Computed values

Mg₂HfO₄ [C2/m], Dy replacing Mg; r²SCAN with HSE06 band edges (remark: further charges may be stable; 4f levels left out); (+/0) thermodynamic transition level above the valence band edge 4.64 eV; (+/0) thermodynamic transition level below the conduction band edge 0.85 eV
ZnAl₄O₇ [C2/c], (1 1 0) facet, O-terminated, with Al beneath; r²SCAN; surface relaxation Δz of the outer O atoms (relative to the slab center, outward positive) 0.07 Å
CaYCuTeSe₂ [Cmcm], Cu monovacancy; r²SCAN+rVV10 with HSE06 band edges; (0/−) thermodynamic transition level above the valence band edge 0.03 eV; (0/−) thermodynamic transition level below the conduction band edge 1.44 eV
zirconium orthosilicate [I4₁/amd], pair made of Al replacing Si and Y replacing Zr; HSE06; (0/−) thermodynamic transition level above the valence band edge 0.42 eV; (0/−) thermodynamic transition level below the conduction band edge 6.03 eV; (−/2−) thermodynamic transition level above the valence band edge 1.14 eV; (−/2−) thermodynamic transition level below the conduction band edge 5.31 eV
PdP2S6 [C2]; r²SCAN+rVV10; energy per unit area required to peel a layer from the bulk 17.1 meV/Å²; exfoliation energy 55 meV atom⁻¹; depth of the monolayer valence band maximum below the vacuum level 6.44 eV; monolayer electron affinity 5.51 eV
LiZn(CO3)(OH) [Pmn21], (100) surface, ending in LiZn(CO3)(OH) over LiZn(CO3)(OH); r²SCAN; offset of occupied surface levels above the VB edge 0.22 eV; mean tensile surface stress (τ11 + τ22)/2 0.3 N/m
Cu₂ZnSiTeS₃ [Cm], F replacing Te, at the allowed chemical potentials that minimize its formation energy; r²SCAN with HSE06 band edges (remark: further charges may be stable); formation energy in the +1 charge state with the Fermi level at the valence band maximum 0.59 eV; formation energy in the -1 charge state with the Fermi level at the valence band maximum 3.46 eV
BaAg2GeSeS3 [P1], (1-11) surface, ending in 2 S over BaAg2Ge, from the bulk band edges; r²SCAN+rVV10; electron affinity χ 3.97 eV